Computed values

- one Cr atom on an ideal, vacancy-free GaSe ML membrane (freestanding), where it lands, in a periodic sheet of 64 atoms: HSE06+rVV10 on r²SCAN+rVV10 geometries highest occupied molecular orbital (HOMO) energy with respect to the vacuum on the atom's side of the sheet -5.40 eV, LUMO energy relative to the vacuum level on the atom's side -3.51 eV
- a shorted capacitor of tetragonal (P4mm) BaTiO3 (001) between Ir-ended IrAl(001) electrodes, 17 cation planes thick, ending in TiO2, CsCl-type IrAl strained to fit the film, abrupt single-domain model, planes counted from the interface that the polarization points away from: r²SCAN+rVV10 (remark: not checked against measurements; the electrode is strained by up to 6.2%) layer-projected DOS at the Fermi energy, cation layer 1 0.098 per eV per cation, layer-projected DOS at the Fermi energy, cation layer 2 0.0023 per eV per cation, layer-projected DOS at the Fermi energy, cation layer 3 0.011 per eV per cation, layer-projected DOS at the Fermi energy, cation layer 4 0.00015 per eV per cation, layer-projected DOS at the Fermi energy, cation layer 5 0.0020 per eV per cation, layer-projected DOS at the Fermi energy, cation layer 6 3.9e-05 per eV per cation
- Pt (space group Fm-3m), (111) cleavage with H occupying interstitial sites on the fracture plane, 3.72 H per nm² or 1 per 4 primitive cells of the plane, neutral cell, cut between atomic planes 2.27 Å apart: r2SCAN (remark: a lower, probably false magnetic state was set aside) cleavage stress σ at an opening of 0.25 Å (unrelaxed) 19.9 GPa, cleavage stress σ at an opening of 0.45 Å (unrelaxed) 22.5 GPa, cleavage stress σ at an opening of 0.65 Å (unrelaxed) 20.4 GPa, cleavage stress σ at an opening of 0.9 Å (unrelaxed) 16.1 GPa, cleavage stress σ at an opening of 1.4 Å (unrelaxed) 8.41 GPa, cleavage stress σ at an opening of 2.2 Å (unrelaxed) 2.70 GPa
- amorphous oxide with a metal composition of In:Ga:Zn = 3:1:1, In atom (bonded to 5 O; 3.58 Å from the defect) at an O vacancy holding one H (charge -1; as H on metal; the missing O was bonded to 3 In; nearest metals In at 1.8 Å, In at 1.9 Å, In at 2.1 Å, Ga at 3.5 Å and In at 3.7 Å): r2SCAN (remark: such values missed their lab check, which had only other elements; a learned potential made the glass; it may ionize in a larger cell; metals trap two of the electrons, and in HSE06 such forms are almost never as stable as charge +1) C_Q (e²qQ/h) of ¹¹⁵In 378 MHz, asymmetry η<sub>Q</sub> of the quadrupole coupling tensor 0.28
- TiSi<sub>2</sub> (space group Fddd), W in solid solution, rich limits set by the pure elements or spontaneous vacancies, ignoring other compounds: optB86b-vdW on r²SCAN geometries (remark: the same calculation in r2SCAN missed its lab check) activation energy for Ti-vacancy-mediated diffusion at equilibrium under Ti-rich conditions, referenced to the most stable site 9.13 eV, equilibrium E<sub>a</sub> for Ti-vacancy-assisted diffusion from the ground-state site, Si-rich 7.48 eV
- gas-phase proton-transfer reaction MoO<sub>2</sub>I<sub>2</sub> + HCl → MoO<sub>2</sub>ClI + HI: ωB97X-D3(BJ) distance between the Mo and I atoms of the reacting bond in the first reactant 2.57 angstrom, Mayer bond order of the reacting Mo-I bond in the first reactant 1.12, first reactant's Hirshfeld charge on molybdenum 0.75 e, length of the hydrogen–chlorine bond that reacts in the second reactant 1.28 angstrom, Mayer bond order of the second reactant's reacting hydrogen–chlorine bond 0.99
- nitrided SiO2 on Si(001), Si atom (bonded to 1 N at 1.76 Å and 3 Si at 2.35 to 2.52 Å; 1.2 Å into the Si from the interface) in a stack: HSE06 ΔSCF (remark: atoms' shifts narrowly missed their lab check; one small model of the interface; the frozen core made Si's shifts 12% too large in test molecules) ΔE<sub>B</sub>(Si 2p) referenced to the average line position inside the silicon 0.82 eV
- monoclinic ZrO2 (space group P21/c), Ag on Zr's site: r2SCAN (remark: the spin is unsure) Ag site-projected magnetic moment inside the PAW augmentation sphere, defect charge -2 0.47 μB